Calculated properties

Nb₂InC MAX phase, neutral niobium vacancy defect, 32-atom cell | r2SCAN+rVV10 | near-Fermi-level density of states (DOS, window half-width ≈ 0.4 eV) 0.416 states/eV per atom
Fe₃PtNi₃ (I4mm) | GAM | near-Fermi-level density of states (DOS, window half-width ≈ 0.4 eV) 0.989 states/eV per atom | electron spin polarization in an energy window around EF -65.93 % | highest spin moment of any atom 2.935 μ_B
bcc Cr, substitutional lutetium impurity, 1 in 32 | OFR2 | near-Fermi-level density of states (DOS, window half-width ≈ 0.4 eV) 0.696 states/eV per atom
InAlPSb (P3m1), neutral phosphorus on the antimony site, 36-atom cell | r²SCAN | near-Fermi-level density of states (DOS, window half-width ≈ 0.4 eV) 0.045 states/eV per atom
YHfB4 (P-3m1) | HSE06 | near-Fermi-level density of states (DOS, window half-width ≈ 0.4 eV) 0.188 states/eV per atom
L12 CrPt3 (Pm-3m), Ta substituting for Cr, 1 in 8 | HSE12 (remark: doubtful: the run may have ended in a false, metastable or unconverged electronic or spin state) | near-Fermi-level density of states (DOS, window half-width ≈ 0.4 eV) 0.552 states/eV per atom | electron spin polarization in an energy window around EF 25.75 % | net μ_spin per cell 24.59 μ_B | highest spin moment of any atom 3.844 μ_B
A15 V₃Pd, substitutional ruthenium impurity at the palladium site, 1 in 8 | PBEsol | near-Fermi-level density of states (DOS, window half-width ≈ 0.4 eV) 1.244 states/eV per atom
Ir2Al8Ge (C2/m), Sn substituting for Al (15-fold site), 4.17% Sn | HSE03 | near-Fermi-level density of states (DOS, window half-width ≈ 0.4 eV) 0.199 states/eV per atom
TiNbNi₂Si₄ (P4mm), neutral nickel vacancy defect, 32-atom cell | r2SCAN+rVV10 | near-Fermi-level density of states (DOS, window half-width ≈ 0.4 eV) 0.507 states/eV per atom | electron spin polarization in an energy window around EF -3.18 % | net μ_spin per cell 2.722 μ_B | highest spin moment of any atom 0.442 μ_B
D019 MoIr₃, substitutional indium impurity at the molybdenum site, 25% In | r²SCAN | near-Fermi-level density of states (DOS, window half-width ≈ 0.4 eV) 0.515 states/eV per atom
VZn₇ (Fm3̄m), substitutional gallium impurity at the zinc site (next to 12 Zn), 1 in 28 | PBEsol (remark: doubtful) | near-Fermi-level density of states (DOS, window half-width ≈ 0.4 eV) 0.434 states/eV per atom | electron spin polarization in an energy window around EF -7.00 % | net μ_spin per cell 1.022 μ_B | highest spin moment of any atom 0.819 μ_B
CrPt₆In (P4/mmm), substitutional manganese impurity at the chromium site, 1 in 4 | PBEsol | near-Fermi-level density of states (DOS, window half-width ≈ 0.4 eV) 0.874 states/eV per atom | electron spin polarization in an energy window around EF 38.82 % | net μ_spin per cell 11.5 μ_B | highest spin moment of any atom 3.811 μ_B
PtSbTe (P2₁3) | r²SCAN | near-Fermi-level density of states (DOS, window half-width ≈ 0.4 eV) 0.440 states/eV per atom
UReB3 (P63/mmc), Zr substituting for U, 1 in 6 | LDA+SOC | near-Fermi-level density of states (DOS, window half-width ≈ 0.4 eV) 0.542 states/eV per atom
Sr₃Au₂Sn₃Pb (Cm) | r²SCAN (remark: doubtful: this method may have relaxed the cell to another structure than the given one) | near-Fermi-level density of states (DOS, window half-width ≈ 0.4 eV) 0.427 states/eV per atom | GH 19.09 GPa | E_VRH 50.16 GPa | highest phonon frequency at q = 0 for the cell used in the calculation 159.5 cm⁻¹ | enthalpy of mixing ΔH_mix from the C2/m end members Sr₃Au₂Sn₄ and Sr₃Au₂Pb₄ 0.063 meV atom⁻¹
Nb₃AlC₂N₂ (P3m1), neutral nitrogen vacancy defect (next to 1 Al and 3 Nb), 32-atom cell | PBEsol | near-Fermi-level density of states (DOS, window half-width ≈ 0.4 eV) 0.431 states/eV per atom
Ti₂Rh₄Ni₂B (I4/mmm) | r2SCAN+rVV10+SOC | near-Fermi-level density of states (DOS, window half-width ≈ 0.4 eV) 0.537 states/eV per atom
Sc5Co2Au (Fmmm) | r2SCAN+rVV10 | near-Fermi-level density of states (DOS, window half-width ≈ 0.4 eV) 0.957 states/eV per atom
HfPdAu2 (Pmmn) | HSE06 | near-Fermi-level density of states (DOS, window half-width ≈ 0.4 eV) 0.317 states/eV per atom
Mn₄Ru₈SbAs₃ (Pm3̄m) | PBEsol | near-Fermi-level density of states (DOS, window half-width ≈ 0.4 eV) 0.607 states/eV per atom | electron spin polarization in an energy window around EF 76.18 % | highest spin moment of any atom 3.393 μ_B | E_MAE (easy axis > 0) 0.000 meV atom⁻¹ | MAE per unit volume (positive for easy-axis anisotropy) 0.000 MJ/m³ | orbital part of the moment on the most strongly magnetic element 0.035 μ_B
WN (I4₁md) | PBEsol | near-Fermi-level density of states (DOS, window half-width ≈ 0.4 eV) 0.408 states/eV per atom
C15b YbCu₄In, neutral indium on the ytterbium site, 24-atom cell | AM05 | near-Fermi-level density of states (DOS, window half-width ≈ 0.4 eV) 0.408 states/eV per atom
modified-fluorite RuO₂, substitutional iridium impurity at the ruthenium site, 1 in 8 | HSE06 | near-Fermi-level density of states (DOS, window half-width ≈ 0.4 eV) 0.228 states/eV per atom
TaW₃S₂Se₆ (P3m1), substitutional bismuth impurity at the sulfur site (site 2 of 2), 1 in 6 | rMS-RPBEl | near-Fermi-level density of states (DOS, window half-width ≈ 0.4 eV) 0.328 states/eV per atom
Sc₂TiZnN (P4/mmm), neutral titanium on the zinc site, 30-atom cell | HSE06 | near-Fermi-level density of states (DOS, window half-width ≈ 0.4 eV) 0.418 states/eV per atom
Mg4NiAu2 (R-3m) | LDA (VWN) | near-Fermi-level density of states (DOS, window half-width ≈ 0.4 eV) 0.368 states/eV per atom
TaSn₂S₄Se₂ (P3̄m1), substitutional lead impurity at the tin site, 1 in 8 | r2SCAN+rVV10 | near-Fermi-level density of states (DOS, window half-width ≈ 0.4 eV) 0.258 states/eV per atom
BaAu₂AgGa (I4̄m2), neutral gallium vacancy defect, 25-atom cell | HSE06 | near-Fermi-level density of states (DOS, window half-width ≈ 0.4 eV) 0.371 states/eV per atom
HfNb₂AlC₂ (P6₃/mmc) | HSE06 | near-Fermi-level density of states (DOS, window half-width ≈ 0.4 eV) 0.250 states/eV per atom
Ti3Mn3SiAs2 (P-62m), Sb substituting for As, 1 in 6 | PBEsol (remark: doubtful: the cells may be in different spin or electronic states, so their differences needn't come from the stated change) | near-Fermi-level density of states (DOS, window half-width ≈ 0.4 eV) 0.663 states/eV per atom | electron spin polarization in an energy window around EF -0.73 % | net μ_spin per cell 2.742 μ_B | highest spin moment of any atom 0.549 μ_B
La₆GeP₂Te₃ (P1̄), neutral germanium on the phosphorus site, 36-atom cell | N12 | near-Fermi-level density of states (DOS, window half-width ≈ 0.4 eV) 0.510 states/eV per atom
TiVW₄N₆ (Pm) | vdW-DF3-opt1 | near-Fermi-level density of states (DOS, window half-width ≈ 0.4 eV) 0.432 states/eV per atom